Calculated properties

When the SiCl(CH₂)(CH₃)₂ + NH₃ abstraction channel of the gas-phase SiCl(CH₃)₃ + NH₂ reaction is calculated with ωB97M-V//ωB97X-D3(BJ), the H(products) − H(reactants) at 298 K is -20.8 kJ/mol, the Gibbs free energy change for the reaction at 100 °C and 1 bar is -26.5 kJ/mol, the Gibbs free energy change for the reaction at 200 °C and 1 bar is -27.9 kJ/mol, the Gibbs free energy change for the reaction at 300 °C and 1 bar is -29.2 kJ/mol and the Gibbs free energy change for the reaction at 400 °C and 1 bar is -30.6 kJ/mol.
When the protolytic elimination of CH₄ from W(CH₃)₄(NH₂)₂ + NH₃ to form W(CH₃)₃(NH₂)₃ in the gas phase is calculated with PW6B95-D3(BJ)//ωB97X-D3(BJ) (remark: the same calculation in ωB97M-V missed its lab check on transition metals' reaction enthalpies), the H(products) − H(reactants) at 298 K is -102.6 kJ/mol.
When the gas-phase ligand exchange GaHF2 + SiH4 → GaH2F + SiH3F is calculated with ωB97M-V//ωB97X-D3(BJ) (remark: not checked against measurements), the H(products) − H(reactants) at 298 K is -37.3 kJ/mol, the Gibbs free energy change for the reaction at 100 °C and 1 bar is -40.8 kJ/mol, the Gibbs free energy change for the reaction at 200 °C and 1 bar is -41.6 kJ/mol, the Gibbs free energy change for the reaction at 300 °C and 1 bar is -42.5 kJ/mol and the Gibbs free energy change for the reaction at 400 °C and 1 bar is -43.3 kJ/mol.
We ran r²SCAN-D4//ωB97X-D3(BJ) on the gas-phase abstraction Ir(acac)3 + H → Ir(CH3C(O)CHC(CH2)O)(acac)2 + H2 (acac: acetylacetonate) (remark: the same calculation in ωB97M-V missed its lab check on transition metals' reaction enthalpies) and found that its H(products) − H(reactants) at 298 K is -62.2 kJ/mol.
When the gas-phase abstraction MoH2Cp2 + F → MoHCp2 + HF is calculated with PBE0-D3(BJ)//ωB97X-D3(BJ) (remark: the same calculation in ωB97M-V missed its lab check on transition metals' reaction enthalpies), the H(products) − H(reactants) at 298 K is -277.5 kJ/mol.
When the gas-phase protolysis SiH3N(CH3)2 + CH3C(O)OH → SiH3OC(CH3)(O) + HN(CH3)2 is calculated with PBE0-D3(BJ)//ωB97X-D3(BJ), the H(products) − H(reactants) at 298 K is -30.0 kJ/mol.
We ran PBE0-D3(BJ)//ωB97X-D3(BJ) on the protolytic elimination of CH₃CHCH₂ from Ni(CH₂CHCH₂)₂ + CH₃CH₂OH to form Ni(CH₂CHCH₂)(CH₃CH₂O) in the gas phase (remark: the same calculation in ωB97M-V missed its lab check on transition metals' reaction enthalpies) and found that its H(products) − H(reactants) at 298 K is 64.3 kJ/mol.
When the protolytic elimination of HCl from InClI₂ + HI to form InI₃ in the gas phase is calculated with r²SCAN-D4//ωB97X-D3(BJ), the H(products) − H(reactants) at 298 K is -27.3 kJ/mol.
We ran PBE0-D3(BJ)//ωB97X-D3(BJ) on the protolytic elimination of HCl from Rh(OH)Cl₂ + H₂O to form Rh(OH)₂Cl in the gas phase (remark: the same calculation in ωB97M-V missed its lab check on transition metals' reaction enthalpies; a ground state's spin is unsure) and found that its H(products) − H(reactants) at 298 K is 47.6 kJ/mol.
When the gas-phase protolysis Sc(Me-amd)Cp2 + CH3OH → Sc(Me-amd)(CH3O)Cp + CpH (Me-amd: N,N'-dimethylacetamidinate) is calculated with PBE0-D3(BJ)//ωB97X-D3(BJ) (remark: the same calculation in ωB97M-V missed its lab check on transition metals' reaction enthalpies), the H(products) − H(reactants) at 298 K is 21.9 kJ/mol.